Calculated properties

compound & symmetry & functional & minimum atomic pair distance r$_{min}$ [Å] \\
\hline
HfTi3N4 & C2/m & DFT-PBEsol & 2.067 \\
Al2Si2O7 & C2/c & DFT-r2SCAN & 1.590 \\
Cu2 In1 La1 O4 & C2/m & DFT-PBE & 1.821 \\
wolframite-type ScTaO$_{4}$ & - & DFT-r2SCAN & 1.891 \\
beta-Y$_{2}$Si$_{2}$O$_{7}$ & C2/m & DFT-PBEsol & 1.640 \\
SiC & Cm & DFT-PBE & 1.537 \\
C4 K1 Y1 & C2/m & DFT-PBE & 1.261 \\
Ag1 Au1 Nb2 Sc2 & Cm & DFT-PBE & 2.949 \\
NiAg2Cu2Al5 & Cm & DFT-PBEsol & 2.345 \\
Fe1 Pt1 Si2 & P2$_{1}$ & DFT-PBEsol & 2.375 \\
ordered W$_{0.5}$Mo$_{0.5}$Si$_{2}$ & C2/m & DFT-PBEsol & 2.585 \\
ZrTiO4 & C2/m & DFT-PBE & 1.938 \\